Simulation summary

With HSE06 on r²SCAN geometries, we obtain for a PKA on the Ga sublattice of gallium nitride in P63mc (wurtzite structure, bonded to 4 N, 192-atom cell at 0 K, kicked about 3° off [000-1], 69° from pointing at a bonded neighbour, on a line that passes 0.2 Å from the N atom 3.2 Å ahead, one trajectory after a recoil of 51.4 eV) (remark: not checked against measurements) an excess energy of the relaxed damaged cell over the undamaged cell of 6.41 eV.